Simulation summary

[r2SCAN] Ac2MgGeO6 (#12), (11-2)-oriented surface: surface energy = 1.45 J/m2
[r2SCAN] monoclinic BaCO3 (P21/m), (100) surface: surface energy = 0.42 J/m2
[r2SCAN] Ti4WC4N (#194), (10-13)-oriented surface: surface energy = 3.03 J/m2
[r2SCAN] Zr3O3N2 (#8), (20-3)-oriented surface: surface energy = 1.20 J/m2
[r2SCAN+rVV10] SnGe4Si (#86), (111)-oriented surface: surface energy = 0.97 J/m2
[r2SCAN] Si2O(BO3)2 (#148), (0001)-oriented surface: surface energy = 0.02 J/m2
[r2SCAN] Sc2Zr2Al4C7 (P-3m1), (0001) surface: surface energy = 1.17 J/m2
[r2SCAN+rVV10] In31Bi29O (#1), (001)-oriented surface: surface energy = 0.32 J/m2
[r2SCAN] BiW2S4Cl3 (#149), (2-1-12)-oriented surface: surface energy = 0.75 J/m2
[r2SCAN] LuFe4P2 (P42/mnm), (221) surface: surface energy = 1.68 J/m2
[r2SCAN+rVV10] ordered Mg0.2Hg0.4Cd0.4Se (#119), (001)-oriented surface: surface energy = 0.25 J/m2
[r2SCAN+rVV10] Li2MgCl4 (Fd-3m), (100) surface: surface energy = 0.38 J/m2
[r2SCAN] wolframite-type scandium tantalate, (010)-oriented surface: surface energy = 1.04 J/m2
[r2SCAN] RbLaTa2O7 (P4/mmm), (001) surface (remark: may be polar): surface energy = 1.31 J/m2
[r2SCAN] MnCoGe (#62), (100)-oriented surface: surface energy = 1.56 J/m2
[r2SCAN+rVV10] Hf6AgHg (#200), (201)-oriented surface: surface energy = 2.28 J/m2